Calculated properties

| Crystal | Symmetry | System | Functional | Remark | Result |
|---|---|---|---|---|---|
| Ru₄CoAl₅ | #123 | - | LDA | - | formation energy from the elements -0.63 eV per atom |
| La3Tl3SeS2Te3 | Cm | - | PBEsol | - | calculated band-gap energy 1.29 eV |
| Ca₂ScO₃Cl | #129 | - | r2SCAN | - | minimum optical phonon frequency ω_min at the Γ point (imaginary modes negative) -113.7 cm^-1; one-third of the trace of the high-frequency dielectric tensor 3.639; long-wavelength refractive index n∞ averaged over polarisation directions 1.907; birefringence n∥ − n⊥ relative to the optic axis -0.003 |
| LaYHgZn | #216 | - | PET-OMat-S (machine-learned potential) | - | minimum optical phonon frequency ω_min at the Γ point (imaginary modes negative) 62.37 cm^-1 |
| Sr₂PdCu | #160 | -3% isotropic strain within the (112̄0) plane | CHGNet 0.3.0 (machine-learned potential) | - | minimum optical phonon frequency ω_min at the Γ point (imaginary modes negative) 51.58 cm^-1 |
| zinc silicon nitride (ZnSiN₂) | #166 | +2.4% axial strain in the [0001] direction | PBEsol | - | directional harmonic mean hole mass ⟨1/mh*⟩⁻¹ 0.661 m₀; strain-induced change in total energy 6.892 meV/atom; applied uniaxial stress (σ > 0 for tension) 10.86 GPa |
| CuSnBi | #186 | at p = 1 GPa | WC | - | calculated band-gap energy 0.00 eV |
| HfPb2GeO8 | Pmmm | - | r2SCAN | - | ρ 8.770 g cm⁻³; nearest-neighbor distance averaged over all atoms 2.023 Å; lattice parameter a 3.213 Å; unit cell dimension b 6.807 Å; c-axis length 6.870 Å; mean distance between the lead site and the 6 closest atoms 2.159 Å |
| VPd | Pmma | -0.75% uniaxial strain along [100] | optPBE-vdW | without LO-TO splitting | highest-frequency Γ mode without LO–TO splitting 232 cm^-1 |
| MgCd₂HgSe₄ | #121 | - | r2SCAN | - | minimum optical phonon frequency ω_min at the Γ point (imaginary modes negative) 33.77 cm^-1 |
| Au₂AgSb₂Sn | #115 | - | PBEsol | - | density of states within about 0.2 eV of the Fermi energy 0.298 states/eV per atom; polarization-averaged intraband plasma energy 5.146 eV; free-carrier plasma energy in the ab plane 4.852 eV; intraband plasma energy for polarisation parallel to the c axis 5.688 eV; orientation-averaged ρλ product 15.63 10⁻¹⁶ Ω m²; basal-plane resistivity scaling figure of merit (ρ0λ) 16.41 10⁻¹⁶ Ω m² |
| LiTiNO | Pmmn | - | r2SCAN | without LO-TO splitting | highest-frequency Γ mode without LO–TO splitting 656 cm^-1 |